Computed values

The band of the antisymmetric C-H stretch of CH3 bonded to N (the highest in wavenumber of 3 such; one mode per cell) at the reacting site before the step O-H* + (O)2Hf(NEtMe)2* → (O)3Hf(NEtMe)* + HNEtMe (earlier: Hf(NEtMe)4 binds at O-H and loses NEtMe as HNEtMe, then the grafted group loses NEtMe as HNEtMe to another O-H) on amorphous SiO2 with 4.1 OH per nm² (1.5 nm² cell) was studied in r2SCAN+rVV10 (remark: not checked against measurements; one small patch, and a learned potential made the glass), where its IR intensity per cell with the field normal to the surface equals 3.2 km/mol.
The band of the antisymmetric Mo-O stretch of O bonded to Mo and Si (mixed with the Si-O stretch of O bonded to Mo and Si; one mode per cell) at the reacting site after the step O-H* + O-MoO2Cl* → (O)2MoO2* + HCl (earlier: MoO2Cl2 binds at O-H and loses Cl as HCl) on (2×1)-reconstructed Si(100) surface with each dimer capped by one OH and one H and all OH on the same side of the row (1.2 nm² cell) was studied in r2SCAN+rVV10 (remark: not checked against measurements; the product may have lower forms), where its IR intensity per cell with the field normal to the surface equals 0.2 km/mol.
The band of the O-H stretch of OH bonded to Ga (one mode per cell) at the reacting site after the step O-AlCl2* + H2O → O-AlCl(OH)* + HCl (earlier: AlCl3 monomer binds at O-H and loses Cl as HCl) on amorphous InGaZnO4 surface with 6.9 OH groups per nm² (1.2 nm² cell) was studied in rev-vdW-DF2 (remark: not checked against measurements; one small patch, and a learned potential made the glass; the product may have lower forms), where its IR intensity per cell with the field normal to the surface equals 9.7 km/mol.